Calculated properties

## MgZn2P2 [P-3m1]
DFT-r2SCAN results
calculated band-gap energy: 0.93 eV

## Tl4Si5O12 [C2/c]
G0W0 from r2SCAN, before the exciton results
calculated G₀W₀ quasiparticle gap (excitonic effects neglected): 5.41 eV

## Ga3S4 [Fd-3m]
DFT-r2SCAN results
bulk modulus: 80 GPa

## AgZnInSe3 [Cm], (51-2) surface
DFT-r2SCAN results
surface energy γ: 0.37 J m-2

## AgGaO2 [Pna21], temperature: 300, bands: hse06, carriers: holes, doping: 19
AMSET without the carriers' screening of phonons (r2SCAN's bands fitted to HSE06's, with spin-orbit coupling) results
AMSET thermopower at room temperature for 10¹⁹ cm⁻³ hole doping: 554 uV/K
maximum p-type power factor at room temperature from AMSET: 2.1 μW/(cm K²)
maximum p-type power factor along the best axis at room temperature from AMSET: 3.5 μW/(cm K²)
AMSET peak σS² along the most favorable axis divided by σS² along the least favorable axis at equal p-type doping and 300 K: 3.1
dimensionless figure of merit at room temperature, optimized over hole concentration, for an assumed phonon thermal conductivity: 0.06

## Ni2BeSi [Fm-3m]
r2SCAN, from the Fermi surface results
mean intraband plasma frequency: 7.58 eV

## AlZnPSe [R3m]
DFT-HSE06 results
volume per atom: 21.7 Å^3/atom

## TiTaN [P3m1]
anisotropic Eliashberg theory in r2SCAN results
Tc (anisotropic Eliashberg, r2SCAN): 0.0 K

## CuIr2Sm2 [Immm]
r2SCAN, Reuss's bound at 300 K results
r2SCAN Reuss-averaged bulk modulus at room temperature: 121.4 GPa

## La3Si2O [C2/c], (101) facet
DFT-r2SCAN results
surface energy γ: 0.82 J m-2

## CuIn5Se4S4 [P-42m]
DFT-HSE06 results
calculated Eg^dir: 1.42 eV
mass per unit volume: 4.82 g/cm3
decomposition energy (negative if stable): 18 meV per atom

## Ag5MgCa12 [Immm]
DFT-r2SCAN results
heat of formation: -0.19 eV/atom

## Ga3Au2 [P63/mmc]
DFT-r2SCAN results
rigidity modulus: 26 GPa
elastic modulus: 71 GPa

## AlGa7Sb8 [F-43m]
r2SCAN+rVV10 results
volume per atom: 28.5 Å^3/atom

## TaCoCa2O6 [P21/m], temperature: 300
Boltzmann equation in r2SCAN results
average lattice thermal conductivity at room temperature from the Boltzmann transport equation with r2SCAN: 7.20 W/mK
lattice thermal conductivity along the least conductive direction at room temperature (BTE, r2SCAN): 6.67 W/mK
lattice thermal conductivity anisotropy ratio κ_max/κ_min at room temperature (BTE, r2SCAN): 1.14
average phonon broadening relative to mode frequency at room temperature from the BTE with the r2SCAN functional: 1.79 %
proportion of κL due to wave-like phonon tunnelling at room temperature (Boltzmann equation, r2SCAN): 7.09 %

## Zn2ZrO4 [C2/m]
DFT-r2SCAN results
mass per unit volume: 5.27 g/cm3
decomposition energy (negative if stable): 76 meV per atom
cohesive energy: 5.32 eV/atom